WC run on Zr [Fm-3m, #225], (001) surface plane, 6.7 Å film finished: work function = 3.84 eV [experiment: Zr (P63/mmc): work function = 4.05 eV (thermionic)]
DFT (PBE) run on zinc-blende ZnSe [F-43m], (110) surface, 8.0 Å film finished: calculated band gap = 1.85 eV [experiment: bulk ZnSe (F-43m): band gap = 2.82 eV]
DFT (r2SCAN) run on Fe4S2TeSe, 2D slab (remark: doubtful) finished: work function = 4.93 eV
DFT (LDA) run on cinnabar (HgS) finished: calculated widest gap near the Fermi level = 1.290 eV, calculated gap between filled and empty levels = 1.290 eV [experiment: band gap = 2.0 eV (red form)]
DFT (PBE) run on LiGaS2 (lithium gallium sulfide) [R3m, #160], (11-20) surface plane, 3.6 Å film finished: mean distance to the nearest neighbour = 2.354 Å, distance between the film's outermost nuclei = 2.291 Å, shortest distance between two atoms = 2.309 Å
DFT (r2SCAN) run on WSnTe3Se [C2/m, #12] finished: mean distance from Te to its 3 nearest neighbours = 2.890 Å, mean distance from Se to its 3 nearest neighbours = 2.642 Å
DFT (PBEsol) run on GeSi4 [R3m, #160] finished: lattice constant a = 3.880 Å, lattice constant c = 47.49 Å
DFT (PBE) run on HfZrTi2O8 [I-4m2] finished: volume = 12.4 Å³ per atom